formula & case & theory & remark & quadrupole coupling C_Q of ¹⁷O [MHz] \\
\hline
amorphous InGaZnO4 (a-InGaZnO4) & O atom (bonded to 2 In and 2 Zn at 2.02 to 2.27 Å), quenched structure 5, no defects & r2SCAN with semicore states & such values missed their lab check; a learned potential made the glass & 2.56 \\